Simulation summary

## Y2Co2O5 [P42/m]
HSE12s results
net spin moment: 0.2 μB per atom

## Na4HgP2 [R-3m]
PBEsol results
remark: doubtful
static dielectric constant ε_0: 10

## Ni5Al6 [Immm]
r²SCAN+rVV10 results
ΔE_f: -0.6 eV atom⁻¹

## LuAlH₆ (lutetium aluminum hydride) [R-3m], P = 2 GPa
HSE06 results
calculated band-gap energy: 3.0 eV

## ordered Zr₀.₇₅Ti₀.₂₅O₂ [P-43m], P = 7.5 GPa
HSE06 results
calculated smallest direct gap: 5.288 eV
hole effective mass (harmonic mean over directions): 2.223 m₀

## MnHg₃Se₄ (manganese mercury selenide) [P-43m]
PBEsol results
DOS near E_F (about ±0.2 eV): 0.063 states/eV per atom
DOS spin polarization near E_F: 62.92 %
modulus of rigidity (Hill average): 13.57 GPa
E_VRH: 37.49 GPa
elastic tensor component C11: 62.95 GPa
elastic tensor component C12: 47.74 GPa

## C₄H₆N₂S₂Sn [Pmmn], P = 1 GPa
r²SCAN+D3(BJ) results
calculated band-gap energy: 4.1 eV

## Co2PtIr2Al3 [Pmm2], on the lattice of Co2PtNi2Al3
r2SCAN results
net spin moment: 0.2 μB per atom